DFT-HSE06 gives F on O's site next to interstitial H in monoclinic HfO2 in P21/c (charge -1, spin 1/2, on the O site with 3 Hf at a mean 2.08 Å, about C1 symmetry, nucleus: O with 3 Hf at 2.01 to 2.11 Å, 3.53 Å from the atom with the most spin) (remark: this charge is never the stable one) an oxygen-17 hyperfine interaction tensor eigenvalue closest to zero of -2.94 MHz, a ¹⁷O principal hyperfine coupling constant (middle by magnitude) of -3.13 MHz, a principal component of A(¹⁷O) with the largest absolute value of -14.0 MHz and a core-polarisation term of the isotropic ¹⁷O HFCC of 2.33 MHz.
rev-vdW-DF2//r2SCAN+rVV10 gives the reaction MoF6 → MoF5* + F* at a full inhibitor layer of aniline (bound by aniline → C6H6N* + ½ H2; 2.0 per nm²), less one molecule per cell, on bare (110) face of tungsten (1.48 nm² cell) (remark: not checked against measurements; other bonds change too) a ΔE_rxn (separated reactants → adsorbed products) of -4.96 eV.